formula & case & functional & result \\
\hline
the gas-phase abstraction Al(C2H5)3 + O → Al(CH3CH)(C2H5)2 + OH & - & ωB97X-D3(BJ) & distance between the C and H atoms of the reacting bond in the first reactant 1.11 angstrom; C–H Mayer bond order in the first reactant (reacting bond) 0.90; Hirshfeld charge of Al in the first reactant 0.57 e; q(C) at the reaction center of reactant 1 (Hirshfeld) -0.26 e \\
transition state of the gas-phase abstraction Al(CH3CH(CH3)O)(CH3)2 + H → Al(CH3C(CH3)O)(CH3)2 + H2 & doublet path & ωB97X-D3(BJ) & C···H separation in the bond undergoing cleavage 1.18 angstrom; breaking-bond C-H MBO 0.75; hydrogen–hydrogen separation in the developing bond 1.34 angstrom; MBO of the forming H–H bond 0.14 \\
the gas-phase abstraction Ni(Me-amd)2 + H → Ni(CH3NC(CH2)NCH3)(Me-amd) + H2 & Me-amd: N,N'-dimethylacetamidinate & ωB97X-D3(BJ) & distance between the C and H atoms of the reacting bond in the first reactant 1.10 angstrom; C–H Mayer bond order in the first reactant (reacting bond) 0.94; Hirshfeld charge of Ni in the first reactant 0.18 e; q(C) at the reaction center of reactant 1 (Hirshfeld) -0.10 e \\
reactant complex of the gas-phase abstraction Ru(MeCp)2 + OH → Ru(cyclo[C(CH2)CHCHCHCH])(MeCp) + H2O & doublet & ωB97X-D3(BJ) & length of the C–H bond that is cleaved in the reaction 1.10 angstrom; Mayer bond order of the C–H bond broken in the reaction 0.95; O–H separation for the bond created by the reaction 2.65 angstrom; O-H Mayer bond order (bond formed by the reaction) 0.02 \\